| Formula | Symmetry | Case | Theory | Result |
|---|---|---|---|---|
| Ta2WMo intermetallic | Fm-3m | vanadium-for-molybdenum substitution, 1 in 8 | r2SCAN | substitution energy 0.36 eV |
| kagome metal potassium vanadium antimonide | - | neutral antimony vacancy (Vac_{Sb}) (3-fold site), 27-atom cell | HSE06 | N(E) within ~0.4 eV of E_F 0.262 states/eV per atom |